Computed values

| compound | system | theory | remark | result |
|---|---|---|---|---|
| clean Si(001) (2×1) with two atomic layers of Ge on top | reaction SiH4(g) → SiH3* + H* (dissociative adsorption) at the two atoms of one dimer (bare Ge and bare Ge), 2.36 nm² simulation cell | RPBE//r2SCAN+rVV10 | r2SCAN+rVV10 missed its lab check on barriers | activation barrier from the adsorbed state 0.69 eV |
| CaMgSi₂O₆ in the amorphous state | reaction Ca-O + H2 → Ca-H + H-O of one molecule with one Ca-O bond, one 2.47 Å bond taken as typical, Ca (attacked, 5 O neighbours) and O (leaving, 1 Si, 2 Mg and 1 Ca neighbours at 92°, 97° and 117° to the bond) | r2SCAN on r2SCAN+rVV10 geometries | barely checked against measurements; a learned potential made the glass; other bonds change too; probably about 0.2 eV too low, to judge by coupled cluster on molecules; the search is unsure in glasses with a metal | activation energy Ea from the lowest-energy pre-reaction state at the bond 2.75 eV |
| clean GaSb(110) | etch step *GaF + HF(g) → *GaF-F + H (on 1 Sb), where F is shared with Ga (HF splitting its H-F bond; once the site has reacted with 1 HF), lateral cell size: 1.58 nm² | rev-vdW-DF2//r2SCAN+rVV10 | not checked against measurements | energy barrier from the adsorbed reactants to the transition state 0.71 eV; transition state energy ETS referenced to the free reactants -0.02 eV; ΔE‡_rev 0.30 eV |
| pristine bixbyite In₂O₃(111) surface | ligand transfer O* + SiF4 → O-SiF3* + F*, which hands F to a top In atom (originally bonded to 5 O), in-plane supercell area: 1.78 nm2 | ωB97M-V//r2SCAN+rVV10 | not checked against measurements; a higher saddle may lie on the way; the ligand ends on another atom; the saddle covers only a later part of the step | intrinsic activation energy (relative to the adsorbed reactant) 0.51 eV; apparent activation barrier relative to the separated reactants -0.85 eV |